First-principles data

According to r²SCAN with HSE06 band edges, Cd on Al's site in InAl3P4 in P-43m (an ordered alloy, in the growth that favours it most, with chemical potentials relative to the elements of -0.07 eV for Cd and -1.23 eV for Al) (remark: the defect may not keep this charge in a larger cell; not checked against measurements) has a defect formation energy ΔHD,q (q = +2, EF = EV) of 1.80 eV.
At the r²SCAN with HSE06 band edges level, a substitutional aluminum impurity at the hafnium site in tetragonal hafnium oxide (under the most favourable growth conditions for the dopant, Δμ_Al = -6.62 eV and Δμ_Hf = -9.07 eV relative to the elemental phases) (remark: not checked against measurements) shows a defect formation energy ΔHD,q (q = +1, EF = EV) of 0.57 eV.
At the r²SCAN with HSE06 band edges level, iron in an interstitial position in ordered Hf0.5Zr0.5O2 in P21 (ordered alloy, under the most favorable growth conditions for the defect, Δμ_Fe = 0 eV relative to the elemental phase) (remark: a lower state may be missing; not checked against measurements) shows a defect formation energy ΔHD,q (q = +4, EF = EV) of -6.07 eV, a defect formation energy ΔHD,q (q = +3, EF = EV) of -4.86 eV, a defect formation energy ΔHD,q (q = +2, EF = EV) of -2.66 eV, a defect formation energy ΔHD,q (q = +1, EF = EV) of 0.42 eV, a defect formation energy ΔHD,q (q = 0, EF = EV) of 4.59 eV and a defect formation energy ΔHD,q (q = -1, EF = EV) of 8.87 eV.
According to r²SCAN with HSE06 band edges, B on O's site in rutile GeO2 in P42/mnm (in the growth that favours it most, with chemical potentials relative to the elements of -2.26 eV for B and -2.73 eV for O) (remark: not checked against measurements) has a defect formation energy ΔHD,q (q = +3, EF = EV) of -2.72 eV, a defect formation energy ΔHD,q (q = +2, EF = EV) of 0.42 eV and a midgap formation energy of 2.91 eV.
At the HSE level, interstitial Si in Al7BN8 in Cm (an ordered alloy, with the pure elements as reservoirs) (remark: a lower state may be missing; not converged with the cell's size; not checked against measurements) shows a defect formation energy ΔHD,q (q = -2, EF = EV) of 11.86 eV.
At the r²SCAN with HSE06 band edges level, nickel in an interstitial position in dysprosium oxide in Ia-3 (under the most favourable growth conditions for the dopant, Δμ_Ni = 0 eV relative to the elemental phase) (remark: a lower state may be missing; an unsure finite-size correction; the guest's 4f shell is frozen; not checked against measurements) shows a defect formation energy ΔHD,q (q = +4, EF = EV) of -4.15 eV.
According to r²SCAN+rVV10 with HSE06 band edges, a substitutional phosphorus impurity at the sulfur site in stibnite antimony trisulfide in Pnma (at the 4c position, 3 × Sb at ⟨d⟩ = 2.72 Å, under the growth limit most favourable to the dopant (Δμ_P = 0 eV, Δμ_S = -0.53 eV, zero = pure element)) (remark: an unsure finite-size correction; not checked against measurements) has a defect formation energy ΔHD,q (q = +5, EF = EV) of -2.38 eV.
At the r²SCAN with HSE06 band edges level, a substitutional iron impurity at the indium site in w-indium nitride (μ_Fe = -0.11 eV and μ_In = 0 eV, referenced to the elements) (remark: an unsure finite-size correction; not checked against measurements) shows a defect formation energy ΔHD,q (q = +3, EF = EV) of -0.05 eV, a defect formation energy ΔHD,q (q = +2, EF = EV) of 0.03 eV, a defect formation energy ΔHD,q (q = +1, EF = EV) of 0.22 eV, a defect formation energy ΔHD,q (q = 0, EF = EV) of 0.66 eV and a midgap formation energy of 0.56 eV.
According to r²SCAN+rVV10 with HSE06 band edges, a substitutional fluorine impurity at the tellurium site in sphalerite-type cadmium telluride (under the most favourable growth conditions for the dopant, Δμ_F = -3.8 eV and Δμ_Te = -1.03 eV relative to the elemental phases) (remark: not checked against measurements) has a defect formation energy ΔHD,q (q = +1, EF = EV) of 0.57 eV, a defect formation energy ΔHD,q (q = 0, EF = EV) of 2.05 eV, a defect formation energy ΔHD,q (q = -1, EF = EV) of 2.91 eV and a midgap formation energy of 1.36 eV.
At the r²SCAN with HSE06 band edges level, a substitutional silicon impurity at the selenium site in ordered Mg0.25Zn0.75Se in P-43m (chemically ordered alloy, growth conditions giving the lowest formation energy, Δμ(Si) = 0 eV, Δμ(Se) = -1.7 eV with respect to elemental Si and Se) (remark: an unsure finite-size correction; not checked against measurements) shows a defect formation energy ΔHD,q (q = +4, EF = EV) of 0.26 eV.
At the r²SCAN with HSE06 band edges level, a substitutional germanium impurity at the sulfur site in cubic zinc sulfide (under the most favourable growth conditions for the dopant, Δμ_Ge = 0 eV and Δμ_S = -1.97 eV relative to the elemental phases) (remark: an unsure finite-size correction; not checked against measurements) shows a defect formation energy ΔHD,q (q = +4, EF = EV) of 0.07 eV and a defect formation energy ΔHD,q (q = +3, EF = EV) of 0.55 eV.
At the r²SCAN with HSE06 band edges level, silver in an interstitial position in ordered AlSb0.125As0.875 in F-43m (ordered alloy, under the most favorable growth conditions for the defect, Δμ_Ag = 0 eV relative to the elemental phase) (remark: a lower state may be missing; not checked against measurements) shows a defect formation energy ΔHD,q (q = +1, EF = EV) of 0.87 eV, a defect formation energy ΔHD,q (q = -1, EF = EV) of 4.33 eV and a midgap formation energy of 1.69 eV.